{"formula": "ordered InSe0.5S0.5", "sg": "P-3m1, trigonal", "xc": "r2SCAN+D3(BJ)", "electron effective mass [m0]": 0.14}
{"formula": "ordered InGa0.5Al0.5O3", "sg": "R3, rhombohedral", "xc": "PBE+D3", "electron effective mass [m0]": 0.21}
{"formula": "ordered In0.8Ga0.2P", "sg": "I-4m2, tetragonal", "xc": "PBE", "electron effective mass [m0]": 0.05}
{"formula": "Zn2InAlO5", "sg": "P63/mmc", "xc": "PBEsol", "electron effective mass [m0]": 0.25}
{"formula": "ordered PbGeSe1.5Te0.5", "sg": "Pm, monoclinic", "xc": "LDA", "remark": "doubtful: the gap is so narrow that the bands may be inverted", "electron effective mass [m0]": 0.32}
{"formula": "ordered Cd0.25Zn0.75S0.5Se0.5", "sg": "P3m1, trigonal", "case": "-1.2% biaxial strain in the (0001) plane", "xc": "PBE", "electron effective mass [m0]": 0.11}
{"formula": "CuInW2O8", "sg": "P2", "xc": "PBEsol", "remark": "doubtful", "electron effective mass [m0]": 1.99}
{"formula": "MgHfAs2", "sg": "I-42d, tetragonal", "xc": "GLLB-SC", "electron effective mass [m0]": 0.80}
{"formula": "cubic Y2O3", "sg": "Ia-3, cubic", "case": "+2.4% biaxial strain in the (001) plane", "xc": "PBEsol", "electron effective mass [m0]": 0.50}
{"formula": "ordered In0.5Sc0.5N", "sg": "P3m1, trigonal", "xc": "PBEsol", "electron effective mass [m0]": 0.21}
{"formula": "ordered In0.5GaAl0.5O3", "sg": "Cm, monoclinic", "case": "+1.6% biaxial strain in the (001) plane, other dimensions held", "xc": "PBE+D4", "electron effective mass [m0]": 0.22}
{"formula": "PbZnSSe", "sg": "P3m1", "xc": "LDA", "electron effective mass [m0]": 0.35}
{"formula": "InGa2YN4", "sg": "P-42m, tetragonal", "xc": "PBE", "electron effective mass [m0]": 0.16}
{"formula": "ordered Cs1.5Rb0.5LiInBr6", "sg": "R3m, rhombohedral", "xc": "PBEsol", "electron effective mass [m0]": 0.49}
{"formula": "Ge4S2SeTe", "sg": "Pm", "xc": "LDA", "remark": "doubtful: the gap is so narrow that the bands may be inverted", "electron effective mass [m0]": 0.15}
{"formula": "ordered Ge0.125Si0.875", "sg": "R3m, rhombohedral", "xc": "GFN1-xTB (tight binding)", "electron effective mass [m0]": 0.34}
{"formula": "ordered Hf0.5Zr0.5GeO4", "sg": "I-4, tetragonal", "case": "-4.5% biaxial strain in the (001) plane", "xc": "PBE", "remark": "doubtful: the result may have an error that comes from the set-up or the analysis", "electron effective mass [m0]": 0.95}
{"formula": "WSe3", "sg": "P4/ncc, tetragonal", "case": "-0.5% biaxial strain in the (001) plane", "xc": "r2SCAN+D3(BJ)", "electron effective mass [m0]": 0.35}
{"formula": "HgS", "sg": "P3221, trigonal", "xc": "PW91", "electron effective mass [m0]": 0.72, "experiment": "HgS (β, F-43m): electron mass = 0.028 m_e"}
{"formula": "Mg2CdO3", "sg": "C2/m, monoclinic", "case": "+0.75% biaxial strain in the (100) plane", "xc": "LDA", "electron effective mass [m0]": 0.27}
{"formula": "B3PSb2", "sg": "P3m1, trigonal", "case": "+2% biaxial strain in the (0001) plane, other dimensions held", "xc": "PBEsol", "electron effective mass [m0]": 0.37}
{"formula": "TiSiO4", "sg": "I41md, tetragonal", "case": "+0.75% biaxial strain in the (100) plane", "xc": "PBEsol", "electron effective mass [m0]": 1.93}
{"formula": "anatase TiO2", "case": "-1.5% biaxial strain in the (100) plane", "xc": "r²SCAN", "electron effective mass [m0]": 0.61, "experiment": "unstrained TiO2 (anatase, I41/amd): electron mass = 1 m_e (smallest effective mass, slightly oxygen-deficient)"}
{"formula": "SrZnSn2O6", "sg": "R3", "case": "on the lattice of ZnCdSn2O6", "xc": "TASK", "electron effective mass [m0]": 0.32}
{"formula": "GaAl3P3As", "sg": "R3m", "case": "-1.2% uniaxial strain along [0001]", "xc": "LDA", "electron effective mass [m0]": 0.34}
{"formula": "Cd3Mg4S4Se3", "sg": "R3m", "case": "+2.4% biaxial strain in the (11-20) plane, other dimensions held", "xc": "LDA", "electron effective mass [m0]": 0.15}
{"formula": "ordered AlP0.8As0.2", "sg": "R3m, rhombohedral", "xc": "PBE", "electron effective mass [m0]": 0.33}
{"formula": "ScCu2AlO4", "sg": "C2/m, monoclinic", "xc": "PBEsol+U", "electron effective mass [m0]": 0.60}
{"formula": "ordered ZrBr2.5Cl1.5", "sg": "P1, triclinic", "case": "+2.4% biaxial strain in the (010) plane", "xc": "LDA", "remark": "doubtful", "electron effective mass [m0]": 3.09}
{"formula": "K5CuSb2", "sg": "R-3m, rhombohedral", "case": "+2.4% biaxial strain in the (0001) plane", "xc": "PBEsol", "electron effective mass [m0]": 0.18}
{"formula": "ordered Sc2Se1.5Te1.5", "sg": "P2/m, monoclinic", "xc": "PBE+D3(BJ)", "remark": "doubtful", "electron effective mass [m0]": 0.39}
{"formula": "ordered Mg0.5Zn0.5Cl2", "sg": "C2/m, monoclinic", "xc": "PBE+D3(BJ)", "electron effective mass [m0]": 0.47}